First-principles data

MgGa2SiAs4 (Ama2)
functional: r2SCAN
mean atomic volume: 23.2 A^3/atom

NaAl2S3I (Cm)
functional: PET-OMat-S (machine-learned potential)
mean atomic volume: 27.3 A^3/atom